Calculated properties

DFT-HSE06 run on an O vacancy with added H near the interface of amorphous HfO2 on amorphous InGaZnO4, 2.4 Å into the amorphous InGaZnO4 from interface 1 (remark: one site in one model) finished: total spin moment in charge state +1 = 0.00 μB, closest-neighbor bond length of the H atom, to In, charge state +1 = 1.737 Å, IAO partial charge on H (charge state +1) = -0.19 e